Within r2SCAN, Ba2AuSn3 (Fmmm) is found to have a formation energy of -0.76 eV/atom.
Ba2AgP2 (C2/m) was studied in r2SCAN+rVV10, where its mean Bader basin volume (Ba) equals 27.3 Å³, its mean Bader basin volume (Ag) equals 22.9 Å³ and its mean Bader basin volume (P) equals 30.1 Å³.
Within r2SCAN, V3CrRu4 (Pmmm) is found to have a nearest neighbours (V–Ru) of 2.53 Å and a nearest neighbours (Cr–Ru) of 2.60 Å.
Cs2CrCl5·4H2O (C2/c) was studied in r2SCAN+U, where its mean Bader basin volume (Cs) equals 38.9 Å³, its mean Bader basin volume (Cr) equals 8.2 Å³, its mean Bader basin volume (O) equals 17.0 Å³, its mean Bader basin volume (H) equals 2.0 Å³ and its mean Bader basin volume (Cl) equals 34.7 Å³.
Within r2SCAN, Sr4Pt3Ga (Pmm2) is found to have an electrons per atom (filled shells, Pt 5d) of 9.4, a band centre from the Fermi level (filled shells, Pt 5d) of -2.70 eV, an electrons per atom (filled shells, Ga 4s) of 1.6, a band centre from the Fermi level (filled shells, Ga 4s) of -6.28 eV, an electrons per atom (filled shells, Ga 4p) of 2.7 and a band centre from the Fermi level (filled shells, Ga 4p) of -2.05 eV.
Na2CrIr2S6 (C2/m) was studied in r2SCAN, where its calculated band gap with spin-orbit coupling equals 0.00 eV.
SrCa2I6 (C2/m) was studied in r2SCAN+rVV10, where its electrons per atom (filled shells, I 5p) equals 5.7 and its band centre from the valence band top (filled shells, I 5p) equals -1.27 eV.
Within r2SCAN+U+rVV10, KTl2MnCl6 (P-1) is found to have a field gradient Vzz (Mn) of -3.22 ×10²¹ V/m², a field gradient's asymmetry (Mn) of 0.10, a quadrupole coupling size (Mn) of 25.7 MHz and a highest NQR line (Mn) of 7.69 MHz.
BaY2AgAu2In3 (Amm2) was studied in r2SCAN, where its plasma frequency equals 3.45 eV, its rms Fermi velocity equals 5.14 ×10⁵ m/s, its resistivity times mean free path equals 22.1 ×10⁻¹⁶ Ω m², its lowest plasma frequency equals 2.47 eV, its highest plasma frequency equals 4.62 eV and its resistivity times mean free path along best axis equals 12.9 ×10⁻¹⁶ Ω m².
Na3Cr3SiSe8 (R-3m) was studied in r2SCAN, where its net magnetic moment equals 0.00 μB/atom.
Ca3AgSn3Bi2 (P-62m) was studied in r2SCAN+rVV10, where its volume equals 28.1 Å³/atom.
MgSc5N6 (C2/m) was studied in r2SCAN, where its interband ε2 (3 eV) equals 5.4 and its interband ε2 (5 eV) equals 3.8.
CsRbC2 (Pnma) was studied in r2SCAN, where its elastic constant (C44) equals 5.9 GPa, its elastic constant (C55) equals 7.4 GPa and its elastic constant (C66) equals 6.3 GPa.
Within r2SCAN+rVV10, CsRbPb2Bi2 (Imm2) is found to have an electron mass (along a) of 0.073 m_e, an electron mass (along b) of 2.4 m_e and an electron mass (along c) of 4.1 m_e.
Within r2SCAN shifted to the HSE06 gap, Sr2TmRuO6 (P21/c) (remark: 4f levels left out) is found to have a calculated onset above band gap of 0.54 eV, an onset of direct absorption at 10 per μm of 3.05 eV, a direct absorption at 589 nm of 0.00 per μm and an efficiency of an ideal solar cell 0.5 μm thick by direct absorption of 5.9 %.
Within r2SCAN, Ag2PbF4 (I41/amd) is found to have a formation energy of -1.73 eV/atom.
Within r2SCAN, V2Ni9Ag (P4/mmm) (remark: metallic, and in good metals electrons carry most of the heat) is found to have a bulk over shear modulus of 2.19, a longitudinal sound speed of 6.19 km/s, a transverse sound speed of 3.30 km/s, a mean sound speed of 3.69 km/s, a Debye temperature of 490 K and a minimum lattice thermal conductivity of 1.4 W/(m K).
Within r2SCAN, Bi4F15 (R-3c) is found to have a hydrostatic bulk modulus of 53.8 GPa.
Within r2SCAN, Ba3Au8 (Immm) is found to have a permittivity at 633 nm (ε1) of -4.2 and a permittivity at 633 nm (ε2) of 11.
Within r2SCAN, LiPdGeO4 (Imma) is found to have an electron density of states mass of 1.6 m_e, an effective density of conduction states at 300 K of 4.9e+19 per cm³, a distance to the next conduction band of its spin of 0.00 eV, a hole mass of 5.1 m_e, a hole density of states mass of 4.7 m_e and an effective density of valence states at 300 K of 2.6e+20 per cm³.
Within r2SCAN+rVV10, Ba2Sn2Sb2P (C2/m) is found to have an elastic constant (C46) of 1.2 GPa.
Ni2RuZnN (P4/mmm) was studied in r2SCAN, where its net magnetic moment equals 0.05 μB/atom.
TmMo2SbO9 (C2/c) was studied in r2SCAN, where its electrons per atom (filled shells, Tm 5d) equals 1.1, its band centre from the valence band top (filled shells, Tm 5d) equals -3.51 eV, its electrons per atom (filled shells, Mo 4d) equals 3.4, its band centre from the valence band top (filled shells, Mo 4d) equals -4.30 eV, its electrons per atom (filled shells, Sb 5s) equals 1.5 and its band centre from the valence band top (filled shells, Sb 5s) equals -5.58 eV.
UPd2Ge2 (I4/mmm) was studied in r2SCAN, where its colour CIELAB (L*) equals 74, its colour CIELAB (a*) equals 0.00, its colour CIELAB (b*) equals 4 and its colour CIELAB (C*) equals 4.
Ca2AlVO6 (P21/c) was studied in r2SCAN shifted to the HSE06 gap, where its refractive index at 589 nm (nearly perpendicular to the bc plane) equals 2.51, its refractive index at 589 nm (along b) equals 2.52 and its refractive index at 589 nm (at 10° from c) equals 2.52.
Mg10PtBi4 (I4/m) was studied in r2SCAN+rVV10, where its electron density of states mass equals 0.11 m_e, its effective density of conduction states at 300 K equals 8.9e+17 per cm³, its distance to the next conduction band equals 0.06 eV, its hole mass equals 0.33 m_e, its hole density of states mass equals 2.3 m_e and its effective density of valence states at 300 K equals 8.5e+19 per cm³.
Within r2SCAN, SrMnN2 (P21/c) is found to have a field gradient Vzz (Sr) of -7.22 ×10²¹ V/m², a field gradient's asymmetry (Sr) of 0.66, a quadrupole coupling size (Sr) of 53.2 MHz, a highest NQR line (Sr) of 8.56 MHz, a field gradient Vzz (Mn) of -3.64 ×10²¹ V/m² and a field gradient's asymmetry (Mn) of 0.84.
RbCaPSe4 (P21/m) was studied in r2SCAN+rVV10, where its formation energy equals -1.14 eV/atom.
Pd5Zn3 (Pbam) was studied in r2SCAN, where its absorption of a small sphere in water (400 to 700 nm) equals 19 μm²/μm³ and its absorption of a small sphere in water (700 to 1350 nm) equals 3.7 μm²/μm³.
Ta14AuS2 (R-3) was studied in r2SCAN (remark: metallic, and in good metals electrons carry most of the heat), where its bulk over shear modulus equals 2.21, its longitudinal sound speed equals 4.66 km/s, its transverse sound speed equals 2.48 km/s, its mean sound speed equals 2.77 km/s, its Debye temperature equals 319 K and its minimum lattice thermal conductivity equals 0.80 W/(m K).
K2RuCl2F4 (C2/m) was studied in r2SCAN, where its mean Bader basin volume (K) equals 20.8 Å³, its mean Bader basin volume (Ru) equals 11.2 Å³, its mean Bader basin volume (Cl) equals 35.1 Å³ and its mean Bader basin volume (F) equals 16.4 Å³.
FrLiZnSe2 (I-4m2) was studied in r2SCAN+rVV10, where its nearest neighbours (Li–Se) equals 2.52 Å, its nearest neighbours (Zn–Se) equals 2.52 Å and its nearest neighbours (Fr–Se) equals 3.76 Å.